Simulation summary

| compound | case | theory | remark | solute segregation energy, referenced to a substitutional site in bulk NiAl (negative values favour segregation) [eV] |
|---|---|---|---|---|
| Co substituting for Al at the Σ5 (210)[001] symmetric tilt grain boundary in CsCl-type NiAl | substituting for Al 1.9 Å from the boundary plane, one solute atom per 0.73 nm² | r2SCAN | not checked against measurements | -0.10 |